interstitial H at the interface between SiO2 and Si0.75Ge0.25(110) strained to the Si lattice (5.2 Å from interface 2 in a-SiO2, bonded to 1 O for q = +1 and to 1 Si for q = -1) was studied in TASK (remark: one site in one model; a metastable level in HSE06; its depth differs with its charge; the same calculation in HSE06 missed its lab check), where its transition level above valence band of Si0.75Ge0.25 (0/-1) equals 0.09 eV.
Within HISS, an O vacancy with added F near the interface of HfO2/SiO2 on Si0.75Ge0.25(001) strained to Si (0.1 Å deep in amorphous SiO2, taking interface 1, its contact with the top (001) face of Si0.75Ge0.25, as the origin) (remark: one site in one model; a metastable level in HSE06; the same calculation in HSE06 missed its lab check) is found to have a transition level above valence band of Si0.75Ge0.25 (+1/0) of 0.91 eV and a transition level above valence band of Si0.75Ge0.25 (0/-1) of 0.64 eV.